Computed values

Crystal, Space group, System, Theory, Dopant acceptor level above the valence-band top [eV], "Defect's deepest level, from the nearer band edge [eV]"
wurtzite AlP, P63mc, Si on P's site, "r²SCAN, against HSE06's band edges", 0.78, 0.78